First-principles data

Q: What does DFT-r2SCAN give for MnZn$_3$Te$_4$ (manganese zinc telluride) (R3m) (ferromagnetic alignment)?
A: The magnetic moment is 0.62 μB/atom.